Simulation summary

r2SCAN meta-GGA gives CdHg2Zn2Te5 in Imm2 a lowest zone-center optical phonon frequency (negative if imaginary) of 15.00 cm⁻¹. DFT (PBEsol) gives rock-salt RbI in Fm-3m a calculated electronic band gap of 3.79 eV. Experimentally, it has a band gap of 6.3 eV (rock salt, mostly low-temperature values). r2SCAN meta-GGA gives 27R-SiC in R3m (+3% biaxial strain in the (0001) plane, other dimensions held) a calculated electronic band gap of 2.24 eV. In the lab, unstrained SiC (α, P63mc) shows a band gap of 3.03 eV (0 K). DFT (PBEsol) gives L12 FePd3 in Pm-3m, no. 221 (+0.8% biaxial strain in the (110) plane) a density ρ of 11.02 g/cc, an average nearest-neighbor distance of 2.688 angstrom, a shortest bond length from Fe to its first coordination sphere of 2.688 angstrom, a longest Fe–X distance (X = first-shell neighbor) of 2.727 angstrom and an εzz (z normal to the (110) plane) of -0.637 %. DFT (PBEsol) gives AlVN2H in P-6m2 (+1% biaxial strain in the (0001) plane) an εzz (z normal to the (0001) plane) of -0.161 %. DFT (PBEsol) gives Pb2SSe in P3m1 (remark: without LO-TO splitting) an ω_max(Γ) of 158 cm⁻¹. DFT (PBE) gives ordered Ga0.5Al0.5Sb in R3m, no. 160 (-1.5% uniaxial strain along [11-20]) (remark: doubtful) a directionally averaged hole effective mass (harmonic mean) of 0.089 m₀. GFN1-xTB (tight binding) gives wurtzite gallium nitride a lowest zone-center optical phonon frequency (negative if imaginary) of 97.05 cm⁻¹. revPBE+D3(BJ) predicts that Ga4P2AsSb in R3m, no. 160 (remark: doubtful: it includes the strain energy of another functional's geometry) has a formation energy per atom of -0.21 eV per atom. PBE+U predicts that Co4OF6 in Ccce, no. 68 has a V/N of 11.1 Å³ per atom. optB86b-vdW predicts that PdNi6Cu2Sn3 in P-3m1, no. 164 (-4.5% biaxial strain in the (0001) plane) has a calculated electronic band gap of 0.00 eV. DFT (PBE) gives Mg3Zn2O5 in C2/m (-1.5% uniaxial strain along [001]) (remark: doubtful) a directionally averaged hole effective mass (harmonic mean) of 0.961 m₀. DFT (PBEsol) gives Cd3Mg3S5Te in P3m1, no. 156 (+4.5% shear strain between [0001] and [1-100]) an average nearest-neighbor distance of 2.498 angstrom, a shortest bond length from Cd to its first coordination sphere of 2.509 angstrom and a longest Cd–X distance (X = first-shell neighbor) of 2.810 angstrom. DFT (PBEsol) predicts that Ba3TaTi2O9 in Cmmm, no. 65 (+1% uniaxial strain along [001], other dimensions held) has an average nearest-neighbor distance of 2.155 angstrom, a shortest bond length from Ti to its first coordination sphere of 1.978 angstrom and a longest Ti–X distance (X = first-shell neighbor) of 2.045 angstrom. r2SCAN meta-GGA gives TiNiSi2 in P4/mmm a V/N of 12.5 Å³ per atom. r2SCAN meta-GGA gives zinc-blende GaAs in F-43m (-1% uniaxial strain along [111]) an E(ε) − E(0) of 1.025 meV atom⁻¹ and an axial stress under uniaxial loading (tensile positive) of -1.421 GPa. r2SCAN meta-GGA predicts that ordered Sc0.5In0.5N in P3m1, no. 156 (-2% biaxial strain in the (0001) plane) has an E(ε) − E(0) of 8.680 meV atom⁻¹ and a mean in-plane stress σ∥ (positive = tensile) of -4.799 GPa. DFT (PBEsol) predicts that SrSnHf2O6 in P4/mmm, no. 123 has a density ρ of 7.865 g/cc and a unit-cell parameter a of 4.113 angstrom. SevenNet-l3i5 (machine-learned potential) gives TiTaCo6 in P4/mmm, no. 123 (+2.4% uniaxial strain along [100]) a V/N of 12.0 Å³ per atom. HSE06 hybrid DFT predicts that Sr2ScNbO6 in P4/mmm, no. 123 has a calculated electronic band gap of 1.99 eV. GW (G₀W₀@PBE) predicts that InAl3PAs3 in Cm has a calculated lowest direct bandgap of 2.056 eV. GLLB-SC gives zinc carbonate in R-3c, no. 167 (on the lattice of CdCO3) a CBM effective mass of 0.60 m₀. LAK predicts that δ-niobium nitride has a N(E) within ~0.2 eV of EF of 0.453 states/eV per atom. r2SCAN+rVV10 predicts that WTiSe2Te2 in P3m1 has a N(E) within ~0.2 eV of EF of 0.265 states/eV per atom.